AM05 run on Al1 Ge1 Ni2 (space group P4/mmm) (remark: doubtful: it includes the strain energy of another functional's geometry) finished: ΔH_mix relative to NiAl (Pm-3m) and NiGe (Pm-3m) = -19.29 meV per atom